Calculated properties

With MACE-MPA-0 (machine-learned potential), we obtain for tetragonal UCo$_{2}$Ge$_{2}$ (uranium cobalt germanide) in P4/mmm a shear modulus (Hill average) of 58.35 GPa, a Young's modulus (Hill average) of 154.0 GPa and a Poisson's ratio (Hill average) of 0.320. With PET-OMAD-S (machine-learned potential), we obtain for orthorhombic YSbS in Pmmn (at the lattice parameters of YAsS) a shear modulus (Hill average) of 69.77 GPa, a Young's modulus (Hill average) of 178.8 GPa, a Poisson's ratio (Hill average) of 0.282, a longitudinal speed of sound in a polycrystal of 5.854 km/s, a transverse speed of sound in a polycrystal of 3.228 km/s and an elastic Debye temperature of 394.1 K.